| Formula | Space group | Method | Hole effective mass (harmonic mean over directions) [m0] |
|---|---|---|---|
| rhombohedral ScInH2F2 | R3m, #160 | vdW-DF-cx | 0.642 |
| hexagonal Lu3CuS3Te2 | P-62m, #189 | PBEsol+D3 | 0.650 |
| rhombohedral LuAl3O6 | R3, #146 | GGA-PBE | 2.424 |
| trigonal PbSbAsO6 | P-31c, #163 | LDA | 0.638 |